Calculated properties

Sc2BiTe in Pbcm, orthorhombic | Ziman's formula (on r2SCAN's electron-phonon coupling, with PBEsol's spin-orbit correction) | rise of the phonon-limited resistivity with temperature at 300 K in r2SCAN, with any correction for spin-orbit coupling 0.365 % per K
La2Se3O10 in C2/c, monoclinic, temperature: 300 | Boltzmann equation in PET-MAD, on a structure that the potential relaxed and DFT didn't | share of the lattice thermal conductivity that is tunnelling between modes at 300 K by the Boltzmann equation in a learned potential 36.35 % | share of the heat-carrying phonons' scattering that is by four-phonon collisions at 300 K by the Boltzmann equation in a learned potential 20.1 % | free path beyond which half of the heat is carried at 300 K by the Boltzmann equation in a learned potential 5.6 nm | lattice thermal conductivity along a at 300 K by the Boltzmann equation in a learned potential 0.98 W/(m K) | lattice thermal conductivity along b at 300 K by the Boltzmann equation in a learned potential 1.12 W/(m K) | lattice thermal conductivity along c at 300 K by the Boltzmann equation in a learned potential 0.83 W/(m K)
TlScSe2 in R-3m | HSE06 | calculated band gap 1.1 eV
Cs3SrSiS4I in P21/c, temperature: 300 | Boltzmann equation in r2SCAN | mean lattice thermal conductivity in r2SCAN at 300 K 0.26 W/(m K) | lattice thermal conductivity in its worst direction at 300 K by the Boltzmann equation in r2SCAN 0.18 W/(m K) | ratio of the best direction's lattice thermal conductivity to the worst's at 300 K by the Boltzmann equation in r2SCAN 1.66 | mean width of the phonons, as a share of their frequency, at 300 K by the Boltzmann equation in r2SCAN 6.12 % | share of the lattice thermal conductivity that is tunnelling between modes at 300 K by the Boltzmann equation in r2SCAN 53.59 %
Fe2MoO6 in Pbcn | r2SCAN+U | largest atomic moment 3.93 μB | magnetisation 0.00 T | lead of parallel spins over the best other order -101 meV per magnetic atom
DyCoO3 (dysprosium cobaltite) in R-3c, rhombohedral | r²SCAN (remark: 4f levels left out) | calculated least direct gap 0.99 eV
Y2Cu3Zn8Al6 in R-3m, rhombohedral | r²SCAN | formation energy -0.3 eV/atom
Pd4Pt2B in Fddd, orthorhombic | r²SCAN | volume 14 Å³/atom
K4CdGa12Sb6P4 in I-43m, cubic, temperature: 300 | r²SCAN | share of the heat-carrying phonons' scattering that is by four-phonon collisions at 300 K by the Boltzmann equation in r2SCAN 11.1 %
LaSm3O4Te2 in P4mm, temperature: 300 | Boltzmann equation in PET-OMat, on a structure that the potential relaxed and DFT didn't | share of the lattice thermal conductivity that is tunnelling between modes at 300 K by the Boltzmann equation in a learned potential 2.71 % | share of the heat-carrying phonons' scattering that is by four-phonon collisions at 300 K by the Boltzmann equation in a learned potential 8.7 % | free path beyond which half of the heat is carried at 300 K by the Boltzmann equation in a learned potential 18.0 nm | lattice thermal conductivity along a at 300 K by the Boltzmann equation in a learned potential 9.11 W/(m K) | lattice thermal conductivity along b at 300 K by the Boltzmann equation in a learned potential 9.11 W/(m K) | lattice thermal conductivity along c at 300 K by the Boltzmann equation in a learned potential 2.12 W/(m K)
ScTaB4 in Immm, spin-orbit: if heavy | the Boltzmann equation for a metal (on r2SCAN's electron-phonon coupling, with PBEsol's spin-orbit correction) | phonon-limited resistivity at 300 K 7.91 μΩ cm | phonon-limited resistivity at 300 K along the best direction in r2SCAN, with any correction for spin-orbit coupling 7.53 μΩ cm | ratio of the highest to the lowest resistivity by direction in r2SCAN, with any correction for spin-orbit coupling 1.12 | mean free path of electrons at 300 K in r2SCAN, with any correction for spin-orbit coupling 28.3 nm | Drude lifetime of the electrons at 300 K in r2SCAN, with any correction for spin-orbit coupling 33.2 fs | resistivity at 300 K of a square wire 8 nm wide in r2SCAN, with any correction for spin-orbit coupling 31.0 μΩ cm
ZnAl3ZrN5 in P63mc, hexagonal | r²SCAN | density 4.57 g/cm³ | energy above competing phases 27 meV/atom | cohesive energy 5.59 eV/atom
Ag3Cu3V2Te8 in R3m, rhombohedral | HSE06 | calculated band gap 1.1 eV
Ag4ZnAl3 in P-6m2, hexagonal | r²SCAN | calculated band gap 0.0 eV
CdZn2S3 in Cc, monoclinic | r²SCAN | shear modulus 28 GPa | Young's modulus 74 GPa
(101) InSb3Te6 surface in P21/m, monoclinic | r2SCAN+rVV10 | ionization energy 4.8 eV